Calculated properties

| compound | symmetry | theory | bulk modulus [GPa] |
|---|---|---|---|
| Li2B3O4F3 | P2_12_12_1, No. 19 | r²SCAN | 34 |
| SrMg2GaGe | I4mm | r²SCAN | 49 |